DFT results

Formula; Space group; Theory; Remark; E_mix (ref. BiAsSe and SbAsSe, both C2/m) [meV per atom]
BiSbAs₂Se₂; C2/m; rev-vdW-DF2; doubtful: the cell and its end members may not have kept one structure; 2.435
BiSb₃As₄Se₄; Cm; LDA; doubtful: it includes the strain energy of another functional's geometry; 2.301